Computed values

At the r2SCAN level, Sc4Pd3Ag [P4/mmm] shows an ε2^inter(3 eV) of 6.0 and an ε2^inter(5 eV) of 13.
According to r2SCAN+rVV10, AuSn2Se [R-3m, No. 166] has an ε2^inter(3 eV) of 11 and an ε2^inter(5 eV) of 3.8.
According to r2SCAN, Ca2Ru2CAs2 [C2/m, No. 12] has an ε2^inter(3 eV) of 9.6 and an ε2^inter(5 eV) of 7.2.
According to r2SCAN, TaRuRhAl [F-43m, No. 216] has an ε2^inter(0.5 eV) of 39, an ε2^inter(0.75 eV) of 23, an ε2^inter(1 eV) of 15, an ε2^inter(1.25 eV) of 8.7, an ε2^inter(1.5 eV) of 8.6 and an ε2^inter(2 eV) of 16.
According to r2SCAN, CaAg4Al6 [P-6m2, No. 187] has an ε2^inter(0.5 eV) of 116, an ε2^inter(0.75 eV) of 71, an ε2^inter(1 eV) of 53, an ε2^inter(1.25 eV) of 38, an ε2^inter(1.5 eV) of 37 and an ε2^inter(2 eV) of 22.
At the r2SCAN level, LaCu4Zn2 [I4/mmm, No. 139] shows an ε2^inter(0.5 eV) of 72, an ε2^inter(0.75 eV) of 45, an ε2^inter(1 eV) of 34, an ε2^inter(1.25 eV) of 28, an ε2^inter(1.5 eV) of 23 and an ε2^inter(2 eV) of 20.
According to r2SCAN, Pt5Zn4In [P4/mmm, No. 123] has an ε2^inter(0.5 eV) of 41, an ε2^inter(0.75 eV) of 23, an ε2^inter(1 eV) of 20, an ε2^inter(1.25 eV) of 16, an ε2^inter(1.5 eV) of 13 and an ε2^inter(2 eV) of 12.
According to r2SCAN, Ti6Bi2N [P-3m1, No. 164] has an ε2^inter(3 eV) of 12 and an ε2^inter(5 eV) of 11.
At the r2SCAN level, Cu5Ge2 [R3m, No. 160] shows an ε2^inter(0.5 eV) of 61, an ε2^inter(0.75 eV) of 48, an ε2^inter(1 eV) of 20, an ε2^inter(1.25 eV) of 9.7, an ε2^inter(1.5 eV) of 6.2 and an ε2^inter(2 eV) of 4.7.
At the r2SCAN level, Heusler Ni2NbAl shows an ε2^inter(0.5 eV) of 40, an ε2^inter(0.75 eV) of 39, an ε2^inter(1 eV) of 29, an ε2^inter(1.25 eV) of 20, an ε2^inter(1.5 eV) of 14 and an ε2^inter(2 eV) of 15.
According to r2SCAN, La4ScAg [P4/mmm] has an ε2^inter(0.5 eV) of 58, an ε2^inter(0.75 eV) of 39, an ε2^inter(1 eV) of 41, an ε2^inter(1.25 eV) of 39, an ε2^inter(1.5 eV) of 34 and an ε2^inter(2 eV) of 20.
According to r2SCAN, Hf2RhIn [P4/mmm, No. 123] has an ε2^inter(3 eV) of 16 and an ε2^inter(5 eV) of 13.